Compound, Symmetry, System, Functional, Remark, Result
hydroxylated hexagonal La2O3(0001) surface with 10.0 OH/nm², -, "reaction O-H* + O-ZrCl3* → (O)2ZrCl2* + HCl (later ligand exchange; following O-H* + ZrCl4 → O-ZrCl3* + HCl; the grafted Zr is bonded to one O and two OH of the surface), 1.20 nm² surface cell", RPBE//r2SCAN+rVV10, "r2SCAN+rVV10 missed its lab check on barriers; a lower path may exist; may be largely strain; other bonds change too; the path ends above the lowest product, and the step's own rise may be far lower", "overall barrier (largest rise from any state to a later one, desorption included) 1.61 eV"
MoO2 adsorbed on Mo(321), -, surface cell area 1.11 nm², rev-vdW-DF2, at best metastable in rev-vdW-DF2, work function (9.0 per nm²) 5.78 eV; mean Bader charge per adsorbate (9.0 per nm²) -0.63 e; work function (10.8 per nm²) 5.37 eV; mean Bader charge per adsorbate (10.8 per nm²) -0.55 e
rutile-phase TiO2 containing 2 La in place of Ti and 1 vacant O site per 8 formula units, -, "lowest-energy configuration found, (101) film coherently strained to MoO2, space group P1", r2SCAN+rVV10, not checked against measurements; the rutile cell is probably only metastable; the rutile cell is partly reconstructed; for one orientation of the dopants; the film keeps a shear from its dopants' order, strain imposed on the film's plane through the basal lattice constant (positive if tensile) -2.82 %; strain imposed on the film's plane through lattice constant c (positive if tensile) -9.96 %
single lead atom on the (10-10) face of ruthenium, -, -, r2SCAN+rVV10, this method missed its lab check on barriers; the slab's magnetism may be an artefact, hopping diffusion barrier in the easiest direction 0.238 eV; hopping diffusion barrier in the second easiest direction 1.030 eV
polar Pca2₁ phase of HfO2 with 6.25 cat.% Sr and 6.25 cat.% Mo, -, "fully relaxed Hf28Sr2Mo2O64 supercell, one special quasi-random structure", GGA-PBEsol, not checked against measurements, lattice constant a 5.248 Å; lattice constant b 5.050 Å; lattice constant c 5.075 Å
gas-phase reaction Ru(cymene)(chd) + CH3 → Ru(cyclo[C(CH(CH3)2)CHCHC(CH2)CHCH])(chd) + CH4, -, "chd: 1,3-cyclohexadiene, cymene: p-cymene", ωB97X-D3(BJ), -, C-H distance (reacting bond in the first reactant) 1.10 Å; C-H Mayer bond order (reacting bond in the first reactant) 0.96; Hirshfeld charge on the Ru in the first reactant 0.32 e; Hirshfeld charge on the C at the reaction site in the first reactant -0.11 e
TaN, P-62m, "vacancy-assisted Cr migration, substituting for Ta, as a complex with a vacant Ta site", optB86b-vdW on r2SCAN geometries, not checked against measurements; activation energies built on it missed their lab check, migration barrier (within the (001) plane) 4.18 eV; upper bound on the migration barrier (in all three dimensions) 4.61 eV; top of the highest hop in which the guest moves (above the lowest guest-vacancy pair) 2.05 eV
hexagonal BN, -, "(Al(B) + Be(B)) complex, q = 0, S = 1/2, approximately C1 symmetry, experimental lattice", DD-PBE0 on HSE06 geometries, -, net spin on all the Al atoms 0.01 electrons; net spin on all the B atoms 0.01 electrons; net spin on all the Be atoms 0.01 electrons; net spin on all the N atoms 0.97 electrons
non-polar orthorhombic (Pbcn) Hf0.5Zr0.5O2 with Y on 6.25% of the cation sites and W on 3.12% of the cation sites, -, "stress-free, one quasi-random Zr15Hf14Y2WO64 cell", r2SCAN+rVV10, -, mean Bader charge of Y 2.26 e; mean Bader charge of Hf 2.73 e; mean Bader charge of Zr 2.70 e; mean Bader charge of W 3.17 e; mean Bader charge of O -1.35 e
"tin-doped ZrO2 in the polar Pca2_1 phase, Sn on 6.25% of cation sites", -, "(111)-oriented film at -2% epitaxial strain, biaxial, one Zr30Sn2O64 special quasirandom structure, uniform switching through the Pbcm phase, oxygen ions passing through the cation planes", HSE06 on r2SCAN+rVV10 geometries, -, theoretical band gap (at the transition state) 5.5 eV
bare a-HfO2 modified by 2:1 Br-for-O replacement (0.8/nm²), -, "recoil ejection of Hf from the surface, single MD trajectory, 19.2 eV outward normal recoil of Hf (5 Hf-O, 1 Hf-Br surface bonds, depth 1.65 Å below the top atom), cell area 1.19 nm², 0 K", r2SCAN molecular dynamics, a learned potential made the glass, gain in potential energy (at 13.1 fs) 1.94 eV; gain in potential energy (at 23.93 fs) 3.85 eV; gain in potential energy (at 38.11 fs) 6.01 eV; gain in potential energy (at 50.96 fs) 6.51 eV; gain in potential energy (at 67.31 fs) 8.36 eV; gain in potential energy (at 85.09 fs) 11.32 eV
β-ZrF4(100) with one extra ZrF4 unit, -, "reaction ZrI2* + 2 F* → ZrF2I2(g) at the added Zr atom (originally bonded to 6 F), 1.54 nm² surface cell", r2SCAN+rVV10, not checked against measurements, desorption energy of the etch product 1.89 eV
GaP, -, "(N(P) + H(i)) complex, charge -1, C2v symmetry, local vibrational mode: the 4th highest of 6", r2SCAN meta-GGA, the cell may be too small, "share of the mode's kinetic energy (on the defect's N) 0.91; share of the mode's kinetic energy (on a Ga 2.00 Å from the defect's N, the higher in share of 2 such) 0.03; share of the mode's kinetic energy (on a Ga 2.00 Å from the defect's N, the lower in share of 2 such) 0.03; angle of the motion from a ⟨110⟩ direction (for the defect's N) 0 degrees"
one H substituting for O in amorphous In-Al-Zn oxide (In:Al:Zn = 3:1:2), -, mean across sites, HISS, a learned potential made the glass; not checked against measurements, "reaction energy per H of filling the vacancy from H2 gas (negative if favourable) (charge 0 when empty and +1 when filled, Fermi level at the conduction band minimum) -0.37 eV; reaction energy per H of filling the vacancy from H2 gas (negative if favourable) (charge +2 when empty and +1 when filled, Fermi level at the conduction band minimum) -0.58 eV"
otherwise H-covered 4H-SiC(11-20), -, "reaction H(g) + CH3* → CH4(g) (abstraction by a radical) at a surface Si atom, a neighbouring C bears H, 1.07 nm² cell", r2SCAN+rVV10, -, Bader charge of the reacting Si atom at the transition state 2.52 e; Bader charge of the reacting C atom at the transition state -0.43 e; Bader charge of the reacting H atom at the transition state -0.08 e
"silicon dangling-bond site (two N and one O back-bonds) occupied by B, near the interface of a Si2N2O layer on Si(001)", -, 3.4 Å from interface 2 on the amorphous Si2N2O side, r2SCAN meta-GGA, one site in one model; shallow levels aren't counted, stable charge across the gap of Si 0.00 e
"CoCp2 adsorbed on fluorinated anatase TiO2(101), with 5.2 terminal F and 5.2 bridging F per nm²", -, "non-dissociative adsorption, θ = 0.86 nm⁻²", rev-vdW-DF2//r2SCAN+rVV10, "not checked against measurements; a self-trapped state could be lower; the gap nearly closes, so it's sensitive to the cell and method", adsorption energy (negative if bound) -2.59 eV
clean Ir(111), -, "band of the rock of CH3 bonded to C (mixed with the wag of CH2 bonded to C and Zn; the 2nd highest in wavenumber of 3 such; one mode per cell) at the reacting site after the step ZnEt2 → ZnEt* + Et*, cell area 1.0 nm²", rev-vdW-DF2, not checked against measurements; the product may have lower forms, "infrared intensity (per cell, field normal to the surface) 50 km/mol"
non-crystalline In–Ga–Zn oxide with [In]:[Ga]:[Zn] = 1:1:4, -, "Zn atom (bonded to 5 O; 3.86 Å from the defect) at an O vacancy holding one H (charge +1; as H on metal; the missing O was bonded to 2 In and 2 Zn; nearest metals In at 1.9 Å, Zn at 2.0 Å, Zn at 2.2 Å, In at 3.0 Å and Ga at 3.0 Å)", LAK on r2SCAN geometries, such values missed their lab check; a learned potential made the glass, quadrupole coupling C_Q of ⁶⁷Zn -30.6 MHz
otherwise H-terminated Si(110), -, "band of the bend of OH bonded to Si (mixed with the Si-O stretch of OH bonded to Si; motion of the slab's own bonds; one mode per cell) at the reacting site after the step H2O(g) → OH* + H* (at two bonded surface atoms (bare Si and bare Si)), cell area 1.3 nm²", r2SCAN+rVV10, not checked against measurements; the product may have lower forms, "infrared intensity (per cell, field normal to the surface) 4.6 km/mol"
m-ZrO2(-111) (clean), -, "reaction TiCl3* → TiCl2* + Cl* (further dissociation; following TiCl4 → TiCl3* + Cl*; the grafted Ti is bonded to two O of the surface), 1.33 nm² surface cell", RPBE//r2SCAN+rVV10, not checked against measurements, activation barrier 0.08 eV; reverse barrier 0.13 eV
surface reaction CH3C(CH2)N(ad) → CH3CN(ad) + CH2(ad) on Si-terminated CoSi2(111) after deposition of 16.1 Si atoms/nm², -, surface cell area 1.12 nm², optB88-vdW//rev-vdW-DF2, not checked against measurements, reaction energy (each species adsorbed separately) 1.37 eV
amorphous Ga-Zn oxide (Ga:Zn = 1:1), -, "Ga atom (bonded to 4 O; 3.83 Å from the defect) at interstitial H (charge -1; as H on metal; nearest metals Zn at 1.7 Å, Zn at 1.8 Å, Zn at 2.3 Å, Zn at 2.4 Å and Zn at 2.7 Å)", LAK on r2SCAN geometries, such values missed their lab check; a learned potential made the glass; usually not the lowest form at this charge; includes a lasting rearrangement of the glass, quadrupole coupling C_Q of ⁷¹Ga -19.1 MHz
InP, F-43m, "ordered alloy with Al on 1 of 8 In sites, neutral In7AlP8 cell of symmetry F-43m, in tension along [111], other stresses relaxed", r2SCAN meta-GGA, -, volume change (at 1% tensile strain) 0.6 %; volume change (at 2.5% tensile strain) 1.4 %; volume change (at 5% tensile strain) 2.9 %; volume change (at 7.5% tensile strain) 4.5 %; volume change (at 10% tensile strain) 6.3 %; volume change (at 12.5% tensile strain) 8.3 %